Relaxed structures from a DFT study of Si on C's site at the Si core of the basal 90° Shockley partial in SiC (P63mc)

They can include metastable forms and reference structures, such as a clean host or a free molecule. Learned potentials proposed many of the starting structures, and made any amorphous part.

The defect in the dipole's cell (C447Si449, charge +2), relaxed in r2SCAN:
896
Lattice="19.5527 -20.1928 -1.5565 17.7566 20.1928 1.5522 0 0 12.3107" pbc="T T T"
Si 8.973 -2.384 -0.183
C 8.888 -5.499 -0.063
C 17.588 -17.961 -0.006
Si 19.382 -17.339 -0.003
C 19.459 -15.448 -0.007
Si 15.957 -14.775 -0.01
Si 21.249 -14.826 -0.009
C 15.977 -12.892 -0.01
C 21.284 -12.925 -0.012
Si 14.216 -12.253 -0.012
Si 19.516 -12.288 -0.01
Si 24.853 -12.321 -0.019
C 14.207 -10.388 -0.013
C 19.519 -10.397 -0.01
C 24.863 -10.409 -0.014
Si 12.431 -9.777 -0.017
Si 17.743 -9.762 -0.01
Si 23.079 -9.771 -0.011
Si 28.432 -9.776 -0.017
C 12.411 -7.908 -0.02
C 17.717 -7.871 -0.009
C 23.065 -7.862 -0.008
C 28.438 -7.844 -0.013
Si 8.881 -7.346 -0.037
Si 14.17 -7.275 -0.012
Si 19.485 -7.245 -0.007
Si 24.845 -7.232 -0.009
Si 30.231 -7.22 -0.017
C 14.129 -5.401 -0.007
C 19.432 -5.355 -0.003
C 24.808 -5.325 -0.007
C 30.253 -5.294 -0.019
Si 10.642 -4.882 -0.018
Si 5.406 -4.81 -0.021
Si 15.872 -4.746 -0.003
Si 21.194 -4.718 -0.003
Si 26.591 -4.692 -0.021
Si 32.079 -4.697 -0.008
C 10.652 -3.053 -0.006
C 5.488 -2.925 -0.017
C 15.774 -2.855 0.007
C 21.083 -2.821 0
C 26.52 -2.783 -0.018
C 32.156 -2.788 -0.005
Si 13.988 -2.251 0.007
Si 3.788 -2.239 0.013
Si 19.261 -2.203 0.004
Si 24.655 -2.163 0.01
Si 30.378 -2.112 0.004
C 13.788 -0.365 0.033
C 19.059 -0.317 0.013
C 24.381 -0.268 0.023
C 36.008 -0.302 0.003
C 30.774 -0.221 0.042
C 4.054 -0.347 0.075
Si 5.934 0.242 0.126
Si 11.992 0.23 0.075
Si 9.406 0.204 1.204
C 8.07 -3.025 1.364
C 8.971 2.094 1.415
C 20.236 -17.98 1.539
C 22.122 -15.469 1.532
C 16.812 -15.425 1.529
Si 23.923 -14.857 1.524
Si 18.594 -14.804 1.53
C 13.332 -12.862 1.526
C 18.626 -12.91 1.529
C 23.954 -12.946 1.523
Si 16.863 -12.272 1.529
Si 22.179 -12.304 1.527
C 11.55 -10.398 1.523
C 16.861 -10.392 1.528
C 22.187 -10.404 1.528
C 27.539 -10.419 1.522
Si 9.773 -9.795 1.518
Si 15.087 -9.766 1.527
Si 20.406 -9.768 1.53
Si 25.758 -9.773 1.525
C 9.764 -7.935 1.508
C 15.062 -7.886 1.527
C 20.385 -7.868 1.532
C 25.755 -7.85 1.53
Si 11.528 -7.316 1.525
Si 16.822 -7.253 1.531
Si 22.159 -7.242 1.532
Si 27.542 -7.212 1.529
C 6.254 -5.454 1.516
C 11.507 -5.458 1.53
C 16.771 -5.369 1.535
C 22.111 -5.343 1.535
C 27.537 -5.281 1.533
Si 8.027 -4.873 1.457
Si 13.24 -4.782 1.532
Si 18.523 -4.729 1.537
Si 23.882 -4.707 1.535
Si 29.376 -4.678 1.533
C 2.886 -2.871 1.544
C 13.167 -2.893 1.545
C 18.413 -2.835 1.543
C 23.777 -2.803 1.538
C 29.417 -2.76 1.537
Si 6.371 -2.357 1.528
Si 27.525 -2.351 1.537
Si 11.395 -2.308 1.529
Si 16.609 -2.217 1.548
Si 21.937 -2.192 1.54
Si 33.12 -2.175 1.539
C 21.717 -0.304 1.543
C 33.396 -0.28 1.543
Si 27.535 -0.155 1.539
Si 19.903 0.325 1.547
Si 35.189 0.339 1.548
Si 25.161 0.479 1.541
Si 30.027 0.528 1.54
C 19.74 2.217 1.546
C 24.987 2.323 1.541
C 30.097 2.374 1.54
Si 5.186 2.793 1.547
Si 10.756 2.755 1.518
Si 21.479 2.864 1.543
Si 31.896 2.94 1.542
Si 26.719 2.96 1.54
C 5.251 4.693 1.537
C 10.691 4.657 1.533
C 16.072 4.712 1.545
C 21.406 4.745 1.542
C 26.69 4.823 1.539
C 31.935 4.811 1.541
Si 7.059 5.301 1.51
Si 12.472 5.313 1.541
Si 17.84 5.355 1.544
Si 23.152 5.403 1.54
Si 28.437 5.487 1.539
C 7.078 7.222 1.527
C 12.446 7.224 1.542
C 17.8 7.25 1.543
C 23.124 7.279 1.538
C 28.429 7.34 1.538
Si 10.656 7.846 1.538
Si 16.014 7.869 1.544
Si 21.343 7.889 1.541
Si 26.654 7.931 1.536
C 10.658 9.767 1.542
C 16.007 9.765 1.544
C 21.33 9.764 1.54
C 26.644 9.785 1.532
Si 14.229 10.4 1.544
Si 19.558 10.396 1.543
Si 24.867 10.391 1.535
C 14.248 12.31 1.548
C 19.571 12.287 1.545
C 24.864 12.255 1.533
Si 16.039 12.928 1.548
Si 21.346 12.9 1.542
C 21.387 14.781 1.544
C 11.156 -0.419 1.596
C 1.344 -0.318 1.557
C 16.398 -0.331 1.567
Si 3.154 0.301 1.572
Si 14.572 0.286 1.589
C 3.355 2.192 1.554
C 14.388 2.178 1.554
Si 16.157 2.821 1.55
C 16.091 14.824 1.551
Si 17.89 15.449 1.552
C 17.999 17.346 1.559
Si 16.254 17.994 1.558
C 6.744 -0.523 1.761
C 8.276 -0.526 2.473
Si 8.806 -2.355 2.907
Si 8.881 -7.332 3.043
C 8.876 -5.475 3.02
C 30.774 -0.221 3.039
Si 7.945 2.715 2.974
C 7.957 4.638 3.028
C 17.577 -17.961 3.07
Si 19.374 -17.34 3.074
C 19.455 -15.448 3.07
Si 15.961 -14.769 3.069
Si 21.246 -14.826 3.069
C 15.98 -12.889 3.068
C 21.282 -12.925 3.067
Si 14.215 -12.262 3.068
Si 19.514 -12.288 3.069
Si 24.855 -12.323 3.059
C 14.208 -10.394 3.067
C 19.519 -10.398 3.069
C 24.864 -10.411 3.065
Si 12.434 -9.782 3.062
Si 17.742 -9.764 3.069
Si 23.08 -9.772 3.068
Si 28.432 -9.776 3.063
C 12.417 -7.918 3.058
C 17.717 -7.873 3.07
C 23.066 -7.863 3.071
C 28.438 -7.843 3.069
Si 14.172 -7.276 3.064
Si 19.485 -7.246 3.072
Si 24.845 -7.232 3.07
Si 30.231 -7.22 3.075
C 14.131 -5.402 3.066
C 19.432 -5.355 3.075
C 24.808 -5.325 3.075
C 30.253 -5.294 3.084
Si 5.407 -4.816 3.066
Si 10.616 -4.826 3.05
Si 15.871 -4.744 3.074
Si 21.194 -4.718 3.076
Si 26.591 -4.692 3.088
Si 32.079 -4.697 3.076
C 5.493 -2.939 3.075
C 10.574 -2.933 3.059
C 15.77 -2.852 3.083
C 21.084 -2.821 3.081
C 26.52 -2.783 3.091
C 32.156 -2.789 3.081
Si 3.783 -2.248 3.084
Si 13.978 -2.245 3.089
Si 19.263 -2.203 3.082
Si 24.654 -2.163 3.067
Si 30.378 -2.112 3.071
C 3.97 -0.351 3.115
C 13.702 -0.364 3.144
C 19.066 -0.317 3.084
C 24.38 -0.268 3.06
C 36.014 -0.302 3.093
Si 5.766 0.239 3.15
Si 0.515 0.321 3.104
Si 17.254 0.311 3.093
Si 22.545 0.35 3.072
Si 32.573 0.377 3.064
C 6.07 2.128 3.07
C 11.666 2.12 3.089
C 17.079 2.204 3.086
C 22.377 2.239 3.079
C 32.713 2.27 3.078
C 27.564 2.434 3.15
Si 2.494 2.829 3.097
Si 13.456 2.782 3.093
Si 18.831 2.842 3.082
Si 24.095 2.919 3.085
Si 34.5 2.881 3.081
Si 29.307 3.055 3.099
C 13.381 4.68 3.083
C 18.748 4.728 3.081
C 24.047 4.787 3.08
C 29.314 4.887 3.079
Si 9.761 5.274 3.067
Si 15.159 5.334 3.084
Si 20.503 5.374 3.079
Si 25.792 5.448 3.074
Si 31.087 5.467 3.082
C 9.76 7.203 3.076
C 15.124 7.238 3.083
C 20.466 7.261 3.078
C 25.776 7.311 3.073
Si 7.979 7.852 3.07
Si 13.334 7.857 3.083
Si 18.684 7.879 3.081
Si 23.996 7.908 3.075
Si 29.315 7.939 3.078
C 13.332 9.765 3.084
C 18.673 9.765 3.081
C 23.985 9.771 3.074
Si 11.553 10.411 3.082
Si 16.898 10.398 3.083
Si 22.211 10.393 3.078
C 11.566 12.339 3.085
C 16.917 12.297 3.086
C 22.216 12.271 3.08
Si 13.364 12.947 3.086
Si 18.698 12.918 3.085
Si 23.988 12.873 3.072
C 18.75 14.807 3.088
C 13.405 14.853 3.09
Si 20.537 15.428 3.086
Si 15.221 15.464 3.091
C 15.324 17.364 3.096
Si 18.91 17.978 3.099
Si 11.821 0.221 3.191
Si 27.899 0.674 3.631
Si 8.34 0.213 4.296
C 8.056 -3.004 4.497
Si 30.015 0.562 4.539
C 8.799 2.08 4.505
C 20.229 -17.98 4.613
C 22.12 -15.468 4.606
C 16.808 -15.43 4.609
Si 23.922 -14.856 4.599
Si 18.591 -14.807 4.61
C 13.324 -12.88 4.605
C 18.624 -12.912 4.608
C 23.953 -12.945 4.599
Si 16.861 -12.275 4.608
Si 22.179 -12.303 4.605
C 11.551 -10.4 4.6
C 16.86 -10.394 4.608
C 22.188 -10.403 4.607
C 27.538 -10.42 4.599
Si 9.773 -9.796 4.592
Si 15.086 -9.767 4.606
Si 20.408 -9.766 4.608
Si 25.758 -9.772 4.604
C 9.765 -7.938 4.581
C 15.061 -7.886 4.605
C 20.388 -7.865 4.61
C 25.756 -7.847 4.609
Si 11.527 -7.314 4.588
Si 16.822 -7.253 4.609
Si 22.163 -7.237 4.61
Si 27.543 -7.211 4.612
C 6.255 -5.46 4.597
C 11.506 -5.452 4.583
C 16.769 -5.369 4.612
C 22.117 -5.336 4.615
C 27.532 -5.278 4.623
Si 8.018 -4.864 4.556
Si 13.246 -4.793 4.606
Si 18.522 -4.728 4.614
Si 23.89 -4.693 4.617
Si 29.331 -4.626 4.609
C 2.887 -2.865 4.625
C 13.182 -2.914 4.617
C 18.411 -2.835 4.619
C 23.798 -2.78 4.624
C 29.321 -2.626 4.609
Si 11.414 -2.361 4.629
Si 6.375 -2.298 4.611
Si 16.609 -2.216 4.622
Si 21.942 -2.185 4.62
Si 33.12 -2.175 4.613
Si 27.373 -2.107 4.639
C 16.41 -0.331 4.628
C 21.718 -0.298 4.614
C 33.354 -0.278 4.617
Si 14.597 0.288 4.644
Si 19.898 0.327 4.621
Si 35.165 0.341 4.624
Si 25.09 0.398 4.627
C 3.369 2.186 4.639
C 14.403 2.181 4.626
C 19.732 2.218 4.62
C 24.965 2.292 4.628
C 30.16 2.411 4.623
Si 10.686 2.682 4.601
Si 5.206 2.778 4.631
Si 16.165 2.825 4.624
Si 21.469 2.866 4.615
Si 26.656 3.026 4.644
Si 31.915 2.958 4.624
C 10.658 4.617 4.612
C 5.258 4.683 4.618
C 16.077 4.713 4.621
C 21.402 4.748 4.615
C 31.948 4.823 4.619
C 26.662 4.865 4.633
Si 7.066 5.287 4.59
Si 12.455 5.293 4.618
Si 17.842 5.357 4.62
Si 23.144 5.418 4.61
Si 28.43 5.477 4.624
C 7.081 7.215 4.605
C 12.438 7.213 4.619
C 17.802 7.251 4.62
C 23.12 7.29 4.612
C 28.428 7.333 4.619
Si 10.654 7.847 4.615
Si 16.015 7.869 4.62
Si 21.34 7.893 4.616
Si 26.652 7.93 4.612
C 10.658 9.767 4.619
C 16.008 9.765 4.621
C 21.328 9.767 4.618
C 26.643 9.783 4.608
Si 14.23 10.401 4.622
Si 19.556 10.397 4.62
Si 24.867 10.393 4.612
C 14.249 12.311 4.624
C 19.569 12.287 4.623
C 24.865 12.26 4.61
Si 16.039 12.929 4.625
Si 21.344 12.9 4.62
C 16.091 14.825 4.628
C 21.385 14.78 4.623
Si 17.891 15.45 4.629
C 18.001 17.348 4.637
Si 16.255 17.994 4.637
C 6.593 -0.403 4.691
C 1.357 -0.318 4.653
Si 3.181 0.296 4.674
C 11.026 -0.532 4.839
C 26.839 -0.25 4.799
C 9.484 -0.553 5.515
Si 8.973 -2.384 5.972
C 17.578 -17.964 6.149
C 19.456 -15.45 6.148
Si 15.946 -14.787 6.146
Si 21.247 -14.827 6.147
C 15.971 -12.9 6.145
C 21.283 -12.926 6.144
Si 14.209 -12.266 6.143
Si 19.515 -12.289 6.145
Si 24.853 -12.321 6.137
C 14.205 -10.396 6.142
C 19.52 -10.397 6.146
C 24.863 -10.409 6.142
Si 12.431 -9.778 6.138
Si 17.743 -9.763 6.145
Si 23.082 -9.767 6.145
Si 28.434 -9.778 6.139
C 12.411 -7.908 6.135
C 17.718 -7.872 6.147
C 23.071 -7.855 6.148
C 28.442 -7.849 6.144
Si 8.881 -7.346 6.118
Si 14.17 -7.275 6.143
Si 19.485 -7.244 6.149
Si 24.852 -7.22 6.148
Si 30.232 -7.22 6.138
C 8.888 -5.5 6.092
C 14.128 -5.4 6.148
C 30.256 -5.294 6.134
Si 10.642 -4.882 6.137
Si 5.406 -4.81 6.135
Si 32.079 -4.696 6.145
C 10.652 -3.053 6.149
C 5.488 -2.925 6.139
C 32.157 -2.787 6.143
Si 30.38 -2.115 6.134
C 30.682 -0.218 6.114
Si 32.517 0.378 6.142
C 11.694 2.121 6.145
Si 7.956 2.719 6.093
Si 24.054 2.952 6.143
C 7.96 4.641 6.127
C 24.029 4.813 6.147
Si 9.762 5.277 6.146
Si 7.979 7.852 6.147
Si 19.375 -17.342 6.152
C 19.431 -5.353 6.153
C 24.823 -5.304 6.155
Si 15.872 -4.745 6.152
Si 21.192 -4.716 6.153
Si 26.611 -4.657 6.173
C 15.774 -2.854 6.162
C 21.078 -2.818 6.155
C 26.559 -2.717 6.211
Si 13.988 -2.251 6.162
Si 3.788 -2.239 6.169
Si 19.258 -2.201 6.158
Si 24.65 -2.14 6.183
C 13.79 -0.364 6.187
C 4.054 -0.347 6.231
C 19.054 -0.314 6.161
C 24.303 -0.252 6.176
C 35.99 -0.302 6.167
Si 11.993 0.23 6.23
Si 0.494 0.323 6.177
Si 17.24 0.312 6.171
Si 22.504 0.357 6.168
C 6.101 2.138 6.187
C 17.074 2.204 6.166
C 22.351 2.247 6.157
C 32.709 2.263 6.159
C 27.507 2.368 6.182
Si 2.488 2.831 6.171
Si 13.469 2.794 6.156
Si 18.827 2.842 6.161
Si 34.494 2.875 6.163
Si 29.285 2.974 6.168
C 13.386 4.687 6.158
C 18.746 4.728 6.159
C 29.293 4.833 6.161
Si 15.163 5.337 6.159
Si 20.502 5.375 6.156
Si 31.072 5.441 6.158
Si 25.772 5.479 6.155
C 9.761 7.205 6.153
C 15.127 7.239 6.159
C 20.467 7.262 6.156
C 25.768 7.332 6.154
Si 13.336 7.856 6.157
Si 18.683 7.879 6.159
Si 23.989 7.916 6.153
Si 29.314 7.937 6.156
C 13.334 9.763 6.159
C 18.672 9.765 6.16
C 23.981 9.777 6.152
Si 11.556 10.406 6.159
Si 16.898 10.399 6.161
Si 22.208 10.396 6.156
C 11.572 12.328 6.162
C 16.916 12.298 6.164
C 22.214 12.273 6.157
Si 13.367 12.945 6.164
Si 18.698 12.919 6.163
Si 23.988 12.87 6.151
C 13.41 14.85 6.167
C 18.749 14.809 6.167
Si 20.537 15.43 6.165
Si 15.221 15.465 6.168
C 15.324 17.366 6.172
Si 18.911 17.979 6.18
Si 5.934 0.241 6.282
Si 27.264 0.555 6.398
Si 9.407 0.204 7.36
C 8.07 -3.026 7.519
Si 8.027 -4.873 7.612
C 8.971 2.094 7.571
C 20.233 -17.981 7.693
C 22.121 -15.47 7.687
C 16.808 -15.43 7.684
Si 23.923 -14.857 7.679
Si 18.59 -14.806 7.684
C 13.324 -12.88 7.682
C 18.624 -12.912 7.683
C 23.953 -12.946 7.678
Si 16.861 -12.275 7.682
Si 22.18 -12.302 7.682
C 11.55 -10.399 7.677
C 16.86 -10.394 7.682
C 22.189 -10.401 7.684
C 27.539 -10.42 7.677
Si 9.773 -9.795 7.674
Si 15.086 -9.767 7.68
Si 20.407 -9.766 7.685
Si 25.759 -9.771 7.681
C 9.764 -7.935 7.664
C 15.062 -7.887 7.681
C 20.388 -7.865 7.687
C 25.759 -7.846 7.685
Si 11.528 -7.316 7.68
Si 16.822 -7.253 7.685
Si 22.162 -7.236 7.687
Si 27.548 -7.213 7.684
C 6.254 -5.453 7.671
C 11.507 -5.458 7.685
C 16.77 -5.369 7.69
C 22.112 -5.338 7.691
C 27.555 -5.288 7.688
Si 13.24 -4.781 7.687
Si 18.522 -4.727 7.692
Si 23.882 -4.694 7.69
Si 29.383 -4.675 7.689
C 2.883 -2.871 7.699
C 13.168 -2.892 7.7
C 18.412 -2.832 7.699
C 23.766 -2.792 7.694
C 29.452 -2.769 7.692
Si 6.371 -2.357 7.683
Si 11.395 -2.308 7.684
Si 16.608 -2.215 7.703
Si 21.925 -2.183 7.696
Si 27.656 -2.153 7.692
Si 33.103 -2.175 7.694
C 1.34 -0.318 7.712
C 16.399 -0.33 7.722
C 21.681 -0.296 7.698
C 28.217 -0.282 7.694
C 33.317 -0.276 7.699
Si 3.152 0.301 7.727
Si 14.573 0.286 7.744
Si 19.884 0.328 7.702
Si 35.148 0.34 7.703
Si 29.945 0.407 7.696
Si 25.037 0.567 7.699
C 3.354 2.191 7.71
C 14.388 2.178 7.709
C 19.727 2.22 7.701
C 30.091 2.289 7.696
C 24.903 2.412 7.697
Si 5.185 2.792 7.702
Si 10.756 2.755 7.673
Si 16.158 2.822 7.705
Si 21.462 2.871 7.699
Si 31.872 2.906 7.697
Si 26.64 3.056 7.695
C 5.25 4.692 7.693
C 10.691 4.657 7.688
C 16.073 4.712 7.7
C 21.398 4.751 7.697
C 31.922 4.785 7.697
C 26.661 4.883 7.694
Si 7.059 5.301 7.665
Si 12.473 5.313 7.697
Si 17.841 5.355 7.699
Si 23.14 5.417 7.696
Si 28.43 5.477 7.695
C 7.078 7.222 7.683
C 12.447 7.224 7.697
C 17.802 7.25 7.698
C 23.119 7.29 7.694
C 28.428 7.334 7.693
Si 10.657 7.846 7.694
Si 16.014 7.869 7.699
Si 21.339 7.893 7.696
Si 26.651 7.936 7.691
C 10.66 9.765 7.697
C 16.007 9.765 7.7
C 21.327 9.768 7.696
C 26.645 9.789 7.687
Si 14.229 10.4 7.7
Si 19.556 10.398 7.698
Si 24.865 10.392 7.691
C 14.248 12.31 7.703
C 19.569 12.288 7.701
C 24.864 12.256 7.689
Si 16.038 12.929 7.703
Si 21.345 12.902 7.697
C 16.089 14.826 7.707
C 21.386 14.782 7.7
Si 17.888 15.45 7.707
C 17.995 17.348 7.715
Si 16.247 17.994 7.714
C 11.157 -0.419 7.751
C 6.745 -0.523 7.916
C 8.277 -0.526 8.629
Si 27.257 0.554 8.986
Si 8.807 -2.355 9.062
Si 7.945 2.716 9.129
C 17.577 -17.961 9.226
Si 19.374 -17.34 9.229
C 19.455 -15.448 9.224
Si 15.961 -14.769 9.222
Si 21.246 -14.825 9.223
C 15.98 -12.889 9.222
C 21.282 -12.924 9.221
Si 14.215 -12.262 9.219
Si 19.514 -12.288 9.222
Si 24.855 -12.323 9.214
C 14.208 -10.394 9.218
C 19.519 -10.397 9.223
C 24.865 -10.41 9.219
Si 12.434 -9.782 9.216
Si 17.742 -9.763 9.222
Si 23.082 -9.768 9.222
Si 28.434 -9.778 9.217
C 12.417 -7.918 9.213
C 17.717 -7.872 9.224
C 23.071 -7.855 9.225
C 28.442 -7.849 9.222
Si 8.881 -7.332 9.199
Si 14.172 -7.276 9.218
Si 19.485 -7.245 9.226
Si 24.852 -7.22 9.224
Si 30.232 -7.219 9.231
C 8.877 -5.475 9.175
C 14.131 -5.401 9.221
C 19.431 -5.354 9.23
C 24.823 -5.304 9.224
C 30.255 -5.294 9.242
Si 5.407 -4.816 9.221
Si 10.616 -4.826 9.205
Si 15.871 -4.743 9.229
Si 21.192 -4.716 9.231
Si 26.611 -4.657 9.205
Si 32.079 -4.696 9.233
C 5.493 -2.939 9.23
C 10.574 -2.933 9.214
C 15.77 -2.851 9.239
C 21.079 -2.818 9.237
C 32.156 -2.787 9.244
C 26.558 -2.717 9.173
Si 3.783 -2.248 9.238
Si 13.978 -2.245 9.245
Si 19.26 -2.201 9.239
Si 24.649 -2.14 9.205
C 19.062 -0.314 9.247
C 24.299 -0.252 9.219
C 35.997 -0.302 9.24
Si 22.501 0.357 9.23
C 6.07 2.128 9.225
C 11.667 2.12 9.244
C 17.078 2.204 9.244
C 22.35 2.247 9.24
C 32.708 2.263 9.236
C 27.507 2.368 9.208
Si 13.457 2.782 9.248
Si 18.829 2.843 9.242
Si 34.494 2.875 9.237
Si 24.053 2.952 9.25
Si 29.284 2.974 9.223
C 7.957 4.638 9.183
C 13.382 4.68 9.238
C 18.747 4.729 9.239
C 24.029 4.813 9.245
C 29.293 4.833 9.229
Si 9.761 5.274 9.222
Si 15.16 5.334 9.24
Si 20.502 5.376 9.239
Si 31.072 5.441 9.234
Si 25.772 5.479 9.233
C 9.76 7.202 9.231
C 15.125 7.238 9.238
C 20.467 7.262 9.236
C 25.768 7.332 9.23
Si 7.979 7.851 9.225
Si 13.335 7.857 9.238
Si 18.684 7.879 9.237
Si 23.989 7.916 9.234
Si 29.314 7.938 9.23
C 13.333 9.765 9.239
C 18.672 9.765 9.237
C 23.981 9.777 9.231
Si 11.554 10.411 9.237
Si 16.898 10.399 9.239
Si 22.208 10.396 9.234
C 11.567 12.34 9.24
C 16.916 12.298 9.241
C 22.214 12.273 9.235
Si 13.364 12.948 9.242
Si 18.698 12.919 9.24
Si 23.988 12.873 9.228
C 18.749 14.809 9.244
C 13.404 14.854 9.245
Si 20.536 15.428 9.241
Si 15.217 15.467 9.246
Si 30.38 -2.116 9.252
C 3.971 -0.351 9.269
C 13.703 -0.364 9.3
C 30.681 -0.218 9.277
Si 5.766 0.239 9.304
Si 11.822 0.221 9.346
Si 0.506 0.321 9.255
Si 17.252 0.312 9.252
Si 32.516 0.378 9.253
Si 2.492 2.828 9.252
C 15.313 17.37 9.252
Si 18.907 17.979 9.254
Si 8.34 0.213 10.451
C 26.839 -0.25 10.589
Si 9.773 -9.796 10.748
C 9.765 -7.937 10.737
Si 11.527 -7.314 10.743
C 11.506 -5.452 10.738
Si 8.018 -4.864 10.711
C 8.056 -3.004 10.653
Si 27.373 -2.107 10.746
C 8.799 2.08 10.66
Si 26.656 3.026 10.746
Si 7.066 5.287 10.745
C 20.233 -17.979 10.767
C 22.121 -15.467 10.761
C 16.812 -15.425 10.763
Si 23.922 -14.855 10.754
Si 18.594 -14.804 10.764
C 13.332 -12.863 10.76
C 18.626 -12.911 10.762
C 23.953 -12.945 10.753
Si 16.863 -12.272 10.761
Si 22.179 -12.302 10.758
C 11.551 -10.399 10.754
C 16.86 -10.392 10.761
C 22.188 -10.402 10.76
C 27.538 -10.42 10.754
Si 15.086 -9.765 10.758
Si 20.407 -9.766 10.762
Si 25.758 -9.772 10.758
C 15.061 -7.884 10.759
C 20.388 -7.865 10.764
C 25.756 -7.847 10.761
Si 16.822 -7.253 10.763
Si 22.163 -7.237 10.764
Si 27.543 -7.21 10.756
C 6.255 -5.46 10.753
C 16.769 -5.369 10.768
C 22.117 -5.335 10.767
C 27.532 -5.278 10.754
Si 13.246 -4.793 10.761
Si 18.522 -4.728 10.77
Si 23.89 -4.693 10.764
Si 29.331 -4.626 10.768
C 2.887 -2.866 10.779
C 13.182 -2.914 10.772
C 18.411 -2.835 10.777
C 23.798 -2.78 10.764
C 29.321 -2.627 10.776
Si 11.414 -2.361 10.784
Si 6.375 -2.298 10.766
Si 16.609 -2.216 10.779
Si 21.942 -2.185 10.772
Si 33.12 -2.175 10.775
C 6.594 -0.403 10.846
C 1.357 -0.318 10.801
C 16.41 -0.331 10.787
C 21.717 -0.298 10.785
C 33.353 -0.278 10.778
Si 3.181 0.296 10.826
Si 14.597 0.288 10.801
Si 19.898 0.327 10.787
Si 35.165 0.341 10.779
Si 25.09 0.398 10.765
C 3.369 2.186 10.793
C 14.403 2.18 10.783
C 19.732 2.218 10.784
C 24.965 2.292 10.764
C 30.16 2.411 10.769
Si 10.686 2.682 10.757
Si 5.206 2.778 10.786
Si 16.165 2.825 10.782
Si 21.469 2.866 10.783
Si 31.915 2.958 10.771
C 10.658 4.617 10.767
C 5.258 4.683 10.773
C 16.077 4.713 10.778
C 21.402 4.748 10.779
C 31.948 4.823 10.775
C 26.662 4.864 10.756
Si 12.455 5.292 10.774
Si 17.842 5.357 10.778
Si 23.144 5.419 10.781
Si 28.43 5.477 10.765
C 7.081 7.214 10.76
C 12.438 7.213 10.774
C 17.802 7.251 10.776
C 23.12 7.29 10.776
C 28.428 7.333 10.767
Si 10.655 7.846 10.771
Si 16.015 7.87 10.776
Si 21.34 7.893 10.776
Si 26.652 7.93 10.77
C 10.659 9.766 10.774
C 16.007 9.765 10.777
C 21.328 9.767 10.774
C 26.643 9.783 10.766
Si 14.23 10.402 10.777
Si 19.556 10.397 10.776
Si 24.867 10.393 10.769
C 14.248 12.312 10.779
C 19.569 12.287 10.778
C 24.865 12.26 10.766
Si 16.039 12.93 10.78
Si 21.344 12.9 10.776
C 16.09 14.827 10.783
C 21.385 14.78 10.778
Si 17.889 15.451 10.784
C 17.996 17.35 10.792
Si 16.248 17.995 10.792
Si 30.014 0.561 10.853
C 11.026 -0.532 10.995
C 9.484 -0.553 11.671
Si 27.899 0.674 11.757
C 27.564 2.434 12.24
Si 7.956 2.719 12.248
Si 0.503 0.323 12.328
Si 17.242 0.311 12.331
Si 22.546 0.35 12.325
Si 32.574 0.377 12.332
C 6.101 2.138 12.342
C 11.693 2.121 12.3
C 17.075 2.203 12.324
C 22.378 2.239 12.318
C 32.714 2.27 12.318
Si 2.49 2.832 12.326
Si 13.469 2.794 12.312
Si 18.829 2.841 12.321
Si 24.096 2.919 12.309
Si 34.501 2.881 12.319
Si 29.307 3.055 12.292
C 7.96 4.641 12.283
C 13.386 4.687 12.313
C 18.747 4.728 12.317
C 24.047 4.787 12.311
C 29.314 4.887 12.311
Si 9.762 5.277 12.302
Si 15.162 5.337 12.314
Si 20.502 5.374 12.316
Si 25.793 5.448 12.314
Si 31.087 5.466 12.311
C 9.761 7.205 12.308
C 15.126 7.239 12.314
C 20.466 7.26 12.314
C 25.776 7.311 12.311
Si 7.979 7.852 12.302
Si 13.336 7.856 12.312
Si 18.683 7.879 12.315
Si 23.997 7.908 12.312
Si 29.316 7.938 12.308
C 13.334 9.763 12.314
C 18.672 9.765 12.315
C 23.985 9.772 12.309
Si 11.555 10.406 12.314
Si 16.898 10.399 12.316
Si 22.21 10.393 12.312
C 11.572 12.328 12.318
C 16.916 12.298 12.318
C 22.216 12.271 12.313
Si 13.367 12.945 12.32
Si 18.698 12.918 12.318
Si 23.989 12.87 12.307
C 13.41 14.85 12.323
C 18.75 14.809 12.321
Si 20.537 15.43 12.32
Si 15.221 15.465 12.325
C 15.324 17.366 12.331
Si 18.911 17.979 12.334
